Computed values

Y4CTe (C2/c) by DFT (r2SCAN) => total spin moment M_spin with spin–orbit coupling (SOC) 0.37 μB per formula unit
Y6ZnBi2 (P-62m) by r2SCAN+rVV10 => total spin moment M_spin with spin–orbit coupling (SOC) 6.12 μB per formula unit